HSE predicts that manganese tetrafluoride in P2₁/c, No. 14 has an electronic contribution to the dielectric constant of 2.71, a real part of the refractive index of 1.65, an optical birefringence of 0.111, a normal-incidence reflectance below the band gap of 0.060 and an electronic part of the polarisability (αel) of 5.07 Å³ per formula unit. HSE gives Ca₂Ti₃O₈ in C2/m, No. 12 an electronic contribution to the dielectric constant of 4.07, a real part of the refractive index of 2.02, an optical birefringence of 0.275, a normal-incidence reflectance below the band gap of 0.114 and an electronic part of the polarisability (αel) of 19.3 Å³ per formula unit. r²SCAN predicts that Y₂TiSnO₇ in Imma, No. 74 (remark: has imaginary modes) has an electronic contribution to the dielectric constant of 4.60, a real part of the refractive index of 2.15, an optical birefringence of 0.051, a normal-incidence reflectance below the band gap of 0.133, an electronic part of the polarisability (αel) of 17.5 Å³ per formula unit and a highest polar longitudinal optical phonon frequency of 722 cm-1. r²SCAN gives MgZn₂S₃ in Cmc2₁, No. 36 an electronic contribution to the dielectric constant of 4.77, a vibrational part of the static dielectric constant of 2.93, a real part of the refractive index of 2.18, an optical birefringence of 0.025, a normal-incidence reflectance below the band gap of 0.138 and an electronic part of the polarisability (αel) of 16.4 Å³ per formula unit. HSE predicts that AlCrF5 in Immm has an electronic contribution to the dielectric constant of 2.07, a real part of the refractive index of 1.44, an optical birefringence of 0.012, a normal-incidence reflectance below the band gap of 0.032 and an electronic part of the polarisability (αel) of 5.25 Å³ per formula unit. When NaOCN (R3m) is measured, the refractive index is 1.389 (F5_1 type, at 589 nm, in the basal plane). r²SCAN gives NaOCN in R3m an electronic contribution to the dielectric constant of 2.14, a vibrational part of the static dielectric constant of 1.93, a real part of the refractive index of 1.46, an optical birefringence of 0.244, a normal-incidence reflectance below the band gap of 0.035 and an electronic part of the polarisability (αel) of 3.66 Å³ per formula unit. HSE gives Sr2InRuO6 in P21/c an electronic contribution to the dielectric constant of 5.04, a real part of the refractive index of 2.25, an optical birefringence of 0.010, a normal-incidence reflectance below the band gap of 0.147 and an electronic part of the polarisability (αel) of 17.9 Å³ per formula unit. r2SCAN and r2SCAN+rVV10 predicts that Ba₃Se₂S in C2/c, No. 15 has an electronic contribution to the dielectric constant of 4.67, a vibrational part of the static dielectric constant of 7.65, a real part of the refractive index of 2.16, an optical birefringence of 0.000, a normal-incidence reflectance below the band gap of 0.135 and an electronic part of the polarisability (αel) of 27.5 Å³ per formula unit.